Calculated properties

Formula, Case, Method, Remark, C_Q (e²qQ/h) of ¹⁷O [MHz]
amorphous InGaZnO4 generated with a cooling rate of 3 K/ps, "O atom (bonded to 1 In and 2 Ga; to 1 In, 2 Ga and 1 Zn without the defect; 2.57 Å from the defect) at an O vacancy holding one H (charge -1; as H on metal; the missing O was bonded to 2 Ga and 2 Zn; nearest metals Zn at 1.3 Å, Zn at 1.6 Å, Ga at 2.3 Å, In at 2.8 Å and Ga at 3.2 Å)", LAK on r2SCAN geometries, "such values missed their lab check; a learned potential made the glass; it may ionize in a larger cell; metals trap two of the electrons, and in HSE06 such forms are almost never as stable as charge +1; the sign means little, as η is near 1", -3.82